At the r2SCAN+rVV10 level, ScCrN2 (space group Fd-3m) shows a magnetic moment per atom of 0.0 μ_B/atom. According to DFT (PBE), AuLi2Ge (space group F-43m, No. 216) has a magnetic moment per atom of 0.0 μ_B/atom. According to r2SCAN meta-GGA, K5PdSb2 (space group R-3m) (remark: the magnetic order is undecided) has a magnetic moment per atom of 0.0 μ_B/atom. At the r2SCAN+rVV10 level, RhAsS (space group P213) shows a magnetic moment per atom of 0.0 μ_B/atom.